DFT results

formula	space group	theory	birefringence within the layers
triclinic InGaS2	P-1, No. 2	derived from perturbation theory for the dielectric response (r2SCAN)	0.339
Mg(ClO2)2	P21/c	derived from perturbation theory for the dielectric response (r2SCAN)	0.227